Relaxed structures from a DFT study of a neutral Be atom on Ga's site in H-covered GaN(000-1)

They can include metastable forms and reference structures, such as a clean host or a free molecule. Learned potentials proposed many of the starting structures, and made any amorphous part.

A slab (BeGa59H27N63), relaxed in r2SCAN+rVV10 with the first 45 atoms held:
150
Lattice="11.0051 0 0 -5.5026 9.5307 0 0 0 27.5" pbc="T T F"
H 3.243 0.852 6
H 8.646 2.382 6
H -0.883 3.12 6
H -2.26 4.028 6
H 3.143 5.559 6
H 4.619 6.297 6
H 3.243 7.205 6
H -2.359 8.736 6
H -0.883 9.474 6
N 3.668 0 6.337
N -1.834 3.177 6.337
N 3.668 6.354 6.337
H 9.171 0 6.707
H 0.917 1.588 6.707
H 6.42 1.588 6.707
H 3.668 3.177 6.707
H 0.917 4.765 6.707
H 6.42 4.765 6.707
H -1.834 6.354 6.707
H -4.585 7.942 6.707
H 0.917 7.942 6.707
Ga 3.668 0 8.277
Ga 9.171 0 8.277
Ga 0.917 1.588 8.277
Ga 6.42 1.588 8.277
Ga -1.834 3.177 8.277
Ga 3.668 3.177 8.277
Ga 0.917 4.765 8.277
Ga 6.42 4.765 8.277
Ga -1.834 6.354 8.277
Ga 3.668 6.354 8.277
Ga -4.585 7.942 8.277
Ga 0.917 7.942 8.277
N 1.834 0 8.915
N 7.337 0 8.915
N -0.917 1.588 8.915
N 4.586 1.588 8.915
N 1.834 3.177 8.915
N 7.337 3.177 8.915
N -0.917 4.765 8.915
N 4.585 4.765 8.915
N -3.668 6.354 8.915
N 1.834 6.354 8.915
N -0.917 7.942 8.915
N 4.585 7.942 8.915
Ga 7.334 0.009 10.848
Ga 7.334 6.351 10.848
Ga 1.84 0.006 10.859
Ga -0.91 1.596 10.86
Ga 4.567 1.625 10.885
Ga 1.876 3.182 10.872
Ga 7.339 3.18 10.859
Ga 4.565 4.736 10.885
Ga -0.91 4.765 10.86
Ga 1.839 6.355 10.859
Ga 4.583 7.936 10.86
Ga -0.919 7.954 10.86
N 3.668 0.004 11.501
N 9.173 0 11.494
N 0.92 1.589 11.495
N 6.418 1.592 11.495
N -1.833 3.178 11.501
N 0.919 4.767 11.494
N 6.416 4.762 11.494
N -1.834 6.355 11.494
N 3.667 6.351 11.5
N -4.586 7.943 11.495
N 0.916 7.943 11.495
N 3.668 3.176 11.606
Ga 3.669 0.054 13.444
Ga 0.963 1.616 13.438
Ga 6.367 1.612 13.439
Be 3.66 3.162 13.415
Ga 9.17 3.174 13.442
Ga 0.963 4.732 13.439
Ga 6.367 4.733 13.439
Ga 3.667 6.293 13.444
Ga -1.835 6.351 13.434
Ga 0.915 7.94 13.437
Ga 6.417 7.938 13.436
Ga 3.666 9.528 13.434
N 4.527 1.689 14.036
N 1.95 3.176 14.035
N 4.529 4.667 14.038
N 7.326 0.015 14.069
N -0.898 1.588 14.07
N 7.341 3.176 14.083
N -0.899 4.764 14.07
N 7.325 6.337 14.068
N 1.83 6.357 14.083
N 4.577 7.924 14.069
N -0.927 7.958 14.07
N -3.671 9.526 14.083
Ga 1.836 0.004 16.028
Ga 7.322 0.008 16.007
Ga -0.903 1.6 16.008
Ga 4.576 1.613 15.964
Ga 1.86 3.181 15.963
Ga 7.336 3.178 16.028
Ga 4.575 4.747 15.965
Ga -0.902 4.757 16.008
Ga 7.322 6.348 16.006
Ga 1.835 6.354 16.028
Ga 4.588 7.927 16.007
Ga -0.914 7.96 16.008
N 3.68 0.014 16.656
N 9.172 0.001 16.655
N 0.924 1.606 16.656
N 6.405 1.586 16.657
N -1.824 3.178 16.663
N 3.669 3.179 16.687
N 0.923 4.751 16.656
N 6.405 4.77 16.656
N 3.68 6.344 16.656
N -1.834 6.356 16.654
N 6.417 7.937 16.66
N 0.913 7.952 16.663
Ga 3.599 0.008 18.608
Ga 9.172 0.001 18.569
Ga 0.959 1.533 18.608
Ga 6.451 1.655 18.609
Ga 3.669 3.179 18.589
Ga 9.095 3.179 18.616
Ga 6.45 4.7 18.609
Ga 0.959 4.826 18.609
Ga 3.596 6.348 18.608
Ga -1.834 6.355 18.57
Ga 0.956 7.878 18.617
Ga -4.547 8.009 18.613
N 1.836 0.004 19.24
N 7.335 0.003 19.196
N -0.913 1.591 19.195
N 4.588 1.586 19.211
N 1.831 3.178 19.212
N 7.334 3.178 19.248
N -0.914 4.765 19.196
N 4.588 4.77 19.211
N 1.836 6.352 19.248
N 7.334 6.354 19.195
N -0.917 7.947 19.195
N 4.587 7.94 19.195
H 7.354 0.008 20.215
H 4.585 1.592 20.231
H 10.087 1.573 20.215
H 1.838 3.179 20.231
H -0.919 4.784 20.215
H 4.584 4.764 20.231
H -3.653 6.349 20.215
H -0.93 7.934 20.215
H 4.574 7.953 20.214
